DFT results

## adsorbate-free wurtzite-structure ZnO(10-10), ordered monolayer of the carboxylic acid C13H26O2 (R-COOH → RCOO* + H*, R = dodecyl, H* on a surface anion)
r²SCAN+rVV10 on rev-vdW-DF2 geometries results
remark: not checked against measurements; a small difference, which magnifies errors
ΔE_rxn per additional molecule for a coverage change from 2.98 to 3.98 nm⁻² (exothermic if negative): -2.4 eV
ΔE_rxn per additional molecule for a coverage change from 3.98 to 4.47 nm⁻² (exothermic if negative): -2.3 eV

## bare anatase TiO2(101), ordered monolayer of the phosphonic acid C12H24F3O3P (R-PO(OH)2 → RPO3H* + H*, R = 12,12,12-trifluorododecyl, H* on a surface anion)
rev-vdW-DF2 results
remark: not checked against measurements; a small difference, which magnifies errors; at one density or more, protons moved, so the layer isn't quite the equation's product
ΔE_rxn per additional molecule for a coverage change from 3.45 to 3.88 nm⁻² (exothermic if negative): -2.6 eV

## bare TiC(100) surface, ordered monolayer of the phosphonic acid C6H7O3P (R-PO(OH)2 → RPO3H* + ½ H2, R = phenyl)
rev-vdW-DF2 results
remark: not checked against measurements; a small difference, which magnifies errors
ΔE_rxn per additional molecule for a coverage change from 3.06 to 3.57 nm⁻² (exothermic if negative): -2.9 eV
ΔE_rxn per additional molecule for a coverage change from 3.57 to 4.29 nm⁻² (exothermic if negative): -1.7 eV

## bare MgO(100), ordered monolayer of the thiol C6H6S (R-SH → RS* + H*, R = phenyl, H* on a surface anion)
r²SCAN+rVV10 on rev-vdW-DF2 geometries results
remark: not checked against measurements; a small difference, which magnifies errors; at one density or more, protons moved, so the layer isn't quite the equation's product
ΔE_rxn per additional molecule for a coverage change from 3.25 to 3.79 nm⁻² (exothermic if negative): -0.8 eV
ΔE_rxn per additional molecule for a coverage change from 3.79 to 4.55 nm⁻² (exothermic if negative): -1.0 eV

## clean Rh(111), ordered monolayer of the carboxylic acid C12H25NO2 (R-COOH → RCOO* + ½ H2, R = 11-aminoundecyl)
BEEF-vdW on rev-vdW-DF2 geometries results
remark: not checked against measurements; a small difference, which magnifies errors
ΔE_rxn per additional molecule for a coverage change from 4.02 to 4.60 nm⁻² (exothermic if negative): -0.5 eV
ΔE_rxn per additional molecule for a coverage change from 4.60 to 5.36 nm⁻² (exothermic if negative): -2.3 eV

## bare TiN(100) surface, ordered monolayer of the alkyne C20H38 (R-C≡CH → RCC* + ½ H2, R = octadecyl)
optB88-vdW on rev-vdW-DF2 geometries results
remark: not checked against measurements; a small difference, which magnifies errors
ΔE_rxn per additional molecule for a coverage change from 3.20 to 3.74 nm⁻² (exothermic if negative): -2.3 eV
ΔE_rxn per additional molecule for a coverage change from 3.74 to 4.48 nm⁻² (exothermic if negative): -2.6 eV

## bare monoclinic WO3(001) substrate, ordered monolayer of the thiol C6HF5S (R-SH → RS* + H*, R = pentafluorophenyl, H* on a surface anion)
optB88-vdW on rev-vdW-DF2 geometries results
remark: not checked against measurements; a small difference, which magnifies errors; at one density or more, protons moved, so the layer isn't quite the equation's product
ΔE_rxn per additional molecule for a coverage change from 1.84 to 3.69 nm⁻² (exothermic if negative): -1.3 eV

## clean Pt(111), ordered monolayer of the carboxylic acid C12H22O2 (R-COOH → RCOO* + ½ H2, R = undec-10-enyl)
r²SCAN+rVV10 on rev-vdW-DF2 geometries results
remark: not checked against measurements; a small difference, which magnifies errors
ΔE_rxn per additional molecule for a coverage change from 3.75 to 4.28 nm⁻² (exothermic if negative): -1.9 eV
ΔE_rxn per additional molecule for a coverage change from 4.28 to 5.00 nm⁻² (exothermic if negative): -1.0 eV

## clean Ta(110), ordered monolayer of the alkyne C14H26 (R-C≡CH → RCC* + ½ H2, R = dodecyl)
BEEF-vdW on rev-vdW-DF2 geometries results
remark: not checked against measurements; a small difference, which magnifies errors
ΔE_rxn per additional molecule for a coverage change from 3.72 to 4.35 nm⁻² (exothermic if negative): -4.7 eV
ΔE_rxn per additional molecule for a coverage change from 4.35 to 5.21 nm⁻² (exothermic if negative): -3.1 eV

## bare CoSi2(111), ending in a Si-Co-Si trilayer, ordered monolayer of the thiol C10H5F17S (R-SH → RS* + ½ H2, R = 1H,1H,2H,2H-perfluorodecyl)
r²SCAN+rVV10 on rev-vdW-DF2 geometries results
remark: not checked against measurements; a small difference, which magnifies errors
ΔE_rxn per additional molecule for a coverage change from 2.34 to 2.73 nm⁻² (exothermic if negative): -2.3 eV
ΔE_rxn per additional molecule for a coverage change from 2.73 to 3.28 nm⁻² (exothermic if negative): -2.3 eV

## clean Nb(110), ordered monolayer of the phosphonic acid C6H7O3P (R-PO(OH)2 → RPO3H* + ½ H2, R = phenyl)
BEEF-vdW on rev-vdW-DF2 geometries results
remark: not checked against measurements; a small difference, which magnifies errors; at one density or more, a ring has leant over, and binds through its carbons; at one density or more, a proton has passed between the heads, so the equation gives their average form
ΔE_rxn per additional molecule for a coverage change from 3.72 to 4.34 nm⁻² (exothermic if negative): -2.9 eV

## bare Cu2O(111) surface, ordered monolayer of the amine C4H11N (R-NH2 → RNH2*, R = butyl)
BEEF-vdW on rev-vdW-DF2 geometries results
remark: not checked against measurements; a non-stoichiometric surface may be more stable; a small difference, which magnifies errors; at one density or more, not every molecule is bonded to the surface; at one density or more, includes a rearrangement of the surface
ΔE_rxn per additional molecule for a coverage change from 3.23 to 4.84 nm⁻² (exothermic if negative): -0.4 eV

## bare RuAl(110), ordered monolayer of the phosphonic acid C6H7O3P (R-PO(OH)2 → RPO3* + H2, R = phenyl)
BEEF-vdW on rev-vdW-DF2 geometries results
remark: not checked against measurements; r2SCAN+rVV10's magnetism here may be an artefact; a small difference, which magnifies errors; at one density or more, the molecules pull a cation off the surface, and may etch it
ΔE_rxn per additional molecule for a coverage change from 3.19 to 3.99 nm⁻² (exothermic if negative): 0.4 eV